First-principles data

tetragonal Mg$_3$WN$_4$ (I$\bar{4}$2m) by r2SCAN => hole mass (harmonic mean over directions) 2.622 m_e